{"formula": "ordered W0.5Mo0.5S2", "sg": "Cm", "xc": "LDA", "remark": "doubtful: it includes the strain energy of another functional's geometry", "formation energy [eV per atom]": -1.07}